{"formula": "iridium monosilicide (IrSi)", "sg": "Pnma, #62", "case": "palladium impurity atoms dissolved, rich limits set by the pure elements or spontaneous vacancies, ignoring other compounds", "xc": "PBEsol on r²SCAN geometries", "remark": "the same calculation in r2SCAN missed its lab check; this route is in doubt", "equilibrium activation energy of diffusion by Ir vacancies, from its most stable site (Ir-rich) [eV]": 4.85, "equilibrium activation energy of diffusion by Si vacancies, from its most stable site (Ir-rich) [eV]": 4.32, "equilibrium activation energy of diffusion by Ir vacancies, from its most stable site (Si-rich) [eV]": 3.40, "equilibrium activation energy of diffusion by Si vacancies, from its most stable site (Si-rich) [eV]": 8.68}
{"formula": "iridium oxide (IrO2)", "sg": "P42/mnm, #136", "case": "iron impurity atoms dissolved, rich limits set by the pure elements or spontaneous vacancies, ignoring other compounds", "xc": "PBEsol on r²SCAN geometries", "remark": "the same calculation in r2SCAN missed its lab check; this route is in doubt", "equilibrium activation energy of diffusion by Ir vacancies, from its most stable site (Ir-rich) [eV]": 6.96, "equilibrium activation energy of diffusion by Ir vacancies, from its most stable site (O-rich) [eV]": 4.31}